First-principles data

Task: estimate the DFT-PBEsol result for tetragonal ZrO2 (P42/nmc) (film constrained in plane to the (001) net of the polar phase, biaxially strained by -3%, in its own energetically favored orientation) (remark: not checked against measurements).
Answer: direction-averaged optical permittivity 5.58

Task: estimate the DFT-PBEsol result for Al,Gd-codoped t-ZrO2 (P42/nmc) with 6.25% Al and 6.25% Gd on the cation sublattice and 3.12% of O sites vacant for charge compensation (fully relaxed, single Zr28Al2Gd2O62 SQS) (remark: not checked against measurements).
Answer: direction-averaged optical permittivity 5.37

Task: estimate the DFT (r2SCAN) result for charge-compensated La-doped tetragonal HfO2 (P42/nmc) with La on 12.5% of cation sites and vacancies on 3.12% of O sites (epitaxial constraint: polar phase (111), biaxial strain 0%, orientation of lowest energy for this phase, 1 SQS, Hf28La4O62) (remark: not checked against measurements; the tetragonal cell is distorted, and is tetragonal only on average; nearer to cubic than to tetragonal).
Answer: direction-averaged optical permittivity 4.65

Task: estimate the DFT (r2SCAN) result for tetragonal ZrO2:Sc,V (P42/nmc, 9.38% Sc and 9.38% V relative to all cations) (fully relaxed, single Zr26Sc3V3O64 SQS) (remark: not checked against measurements; the cell is held, and may deform if free).
Answer: direction-averaged optical permittivity 5.17

Task: estimate the DFT-PBEsol result for polar orthorhombic Hf0.5Zr0.5O2 (space group 29) with a cation-site Te fraction of 12.5% (fully relaxed, single Hf14Zr14Te4O64 SQS) (remark: not checked against measurements).
Answer: direction-averaged optical permittivity 5.67

Task: estimate the DFT (LDA) result for ZrO2 (polar orthorhombic, No. 29) doped with Sr and Mo on 3.12% and 3.12% of the cation sites respectively (fully relaxed, single Zr30SrMoO64 SQS) (remark: not checked against measurements).
Answer: direction-averaged optical permittivity 5.61

Q: What does DFT-PBEsol give for P42/nmc tetragonal HfO2:(Y,F), Y on 12.5% of cation sites, F on 6.25% of anion sites (fully relaxed, single Hf28Y4O60F4 SQS) (remark: not checked against measurements; the tetragonal cell is distorted, and is tetragonal only on average)?
A: The direction-averaged optical permittivity is 4.90.

Task: estimate the DFT (LDA) result for tetragonal HfO2:Mg,Ta (P42/nmc, 6.25% Mg and 12.5% Ta relative to all cations) (fully relaxed, single Hf26Ta4Mg2O64 SQS) (remark: not checked against measurements; the tetragonal cell is distorted, and is tetragonal only on average).
Answer: direction-averaged optical permittivity 5.23

Task: estimate the r2SCAN+rVV10 result for tetragonal (P42/nmc) ZrO2 with Li on 6.25% of the cation sites and compensating vacancies on 4.69% of the O sites (stress-free, one quasi-random Zr30Li2O61 cell) (remark: not checked against measurements).
Answer: direction-averaged optical permittivity 4.91

Task: estimate the r2SCAN+rVV10 result for monoclinic (P21/c) ZrO2 with Bi on 12.5% of the cation sites and compensating vacancies on 3.12% of the O sites (stress-free, one quasi-random Zr28Bi4O62 cell) (remark: not checked against measurements; the monoclinic phase is strongly distorted).
Answer: direction-averaged optical permittivity 5.00

Q: What does DFT (r2SCAN) give for P42/nmc tetragonal HfO2:(V,N), V on 3.12% of cation sites, N on 1.56% of anion sites (fully relaxed, single Hf31VO63N SQS) (remark: not checked against measurements; the tetragonal cell is distorted, and is tetragonal only on average)?
A: The direction-averaged optical permittivity is 4.79.

Task: estimate the r2SCAN+rVV10 result for tetragonal (P42/nmc) ZrO2 with Co on 3.12% of the cation sites and compensating vacancies on 1.56% of the O sites (stress-free, one quasi-random Zr31CoO63 cell) (remark: not checked against measurements).
Answer: direction-averaged optical permittivity 5.09

Task: estimate the hybrid DFT (HSE06) result for polar orthorhombic (Pca21) Hf0.5Zr0.5O2 with Al on 6.25% of the cation sites, Sc on 6.25% of the cation sites and compensating vacancies on 3.12% of the O sites (stress-free, one quasi-random Hf14Zr14Al2Sc2O62 cell) (remark: not checked against measurements; a more distorted form of the stress-free polar phase is lower).
Answer: direction-averaged optical permittivity 4.42

Q: What does DFT (LDA) give for Nb,N-codoped monoclinic ZrO2 (P21/c) with Nb on 6.25% of cation sites and N on 3.12% of anion sites (fully relaxed, single Zr30Nb2O62N2 SQS) (remark: not checked against measurements)?
A: The direction-averaged optical permittivity is 5.53.

Q: What does hybrid DFT (HSE06) give for monoclinic (P21/c) ZrO2 with La on 6.25% of the cation sites and Mo on 3.12% of the cation sites (stress-free, one quasi-random Zr29La2MoO64 cell) (remark: not checked against measurements)?
A: The direction-averaged optical permittivity is 4.54.

Q: What does DFT-PBEsol give for monoclinic ZrO2, space group P21/c, with Sc on 6.25% and Mo on 3.12% of cation sites (fully relaxed, single Zr29Sc2MoO64 SQS) (remark: not checked against measurements)?
A: The direction-averaged optical permittivity is 5.43.